Computed values

According to hybrid DFT (HSE06), H interstitial near the amorphous HfO₂/amorphous SiO₂ interface (depth of 0.1 Å in amorphous HfO₂ from interface 1, 1 O neighbor(s) in charge state +1, 1 Si neighbor(s) in charge state -1) (remark: one site in one model; a metastable level; the H stays a proton, with its electrons on the stack's own atoms; this method missed its lab check; includes rebonding) has an optical (vertical) transition level ε_opt(0→+1) with respect to the valence band maximum of amorphous HfO₂ of 3.27 eV, a structural relaxation energy after vertical charging, q = 0 to q = +1 of 1.67 eV and a total mass-weighted displacement, +1/0 of 15.4 amu^½ Å.